Simulation summary

compound; space group; system; theory; remark; result
α-molybdenum diboride; -; neutral interstitial carbon (C_{i}), supercell of 24 atoms; PBEsol; -; N(E) within ~0.4 eV of EF 0.357 states/eV per atom
Hf3PtSe8; P-3m1; neutral Pt-on-Se antisite (site 4 of 4), 48-atom cell, from the pure elements; HSE06+D3(BJ); doubtful: it includes the strain energy of another functional's geometry; E_f 2.21 eV
La3Ga3Al; P-1; neutral La vacancy (next to 2 Al, 6 Ga and 4 La), 28-atom cell, from the pure elements; LDA; doubtful: it includes the strain energy of another functional's geometry; E_f 2.79 eV
YFeGe; I4/mmm, #139; -; PBEsol; -; "lattice parameter a 4.007 Å; unit-cell edge length c 13.31 Å"